Calculated properties

cubic perovskite CsF3Hg, -3.6% biaxial strain in the (111) plane, other dimensions held by PBEsol+D3(BJ) -> average electron effective mass 0.33 m_e
HfS6Ti2 (space group No. 162) by optPBE-vdW -> formation energy per atom -1.56 eV atom⁻¹
KSr2AsO (space group P4/mmm) by WC -> cell volume per atom 24.6 A^3/atom
Cu5In (space group C2/m) by DFT-PBEsol -> cell volume per atom 12.9 A^3/atom
Ti5Ru (space group Cmmm), +3% uniaxial strain along [100], other dimensions held by CHGNet 0.3.0 (machine-learned potential) (remark: doubtful: it relaxed to a cell whose proportions differ from the given one's by over 8%) -> strain energy 6.212 meV atom⁻¹, uniaxial stress (tension positive) 4.054 GPa
4H-SiC (space group P63mc), +4.5% shear strain between [0001] and [1-100] by DFT-PBEsol -> calculated direct band gap 3.130 eV [experimental value: unstrained SiC (cubic, F-43m): smallest direct gap = 6.0 eV (300 K)]
Al2Ga2InP5 (space group No. 44) by DFT-PBEsol -> static refractive index n(0) averaged over directions 3.124
Sc2ZnGeO6 (space group R3) by DFT-PBEsol -> wavenumber of the lowest-lying optical phonon at the Brillouin zone centre (negative if imaginary) 101.6 cm-1, one-third of the trace of the high-frequency dielectric tensor 4.711, static refractive index n(0) averaged over directions 2.170, optical birefringence (extraordinary minus ordinary) -0.050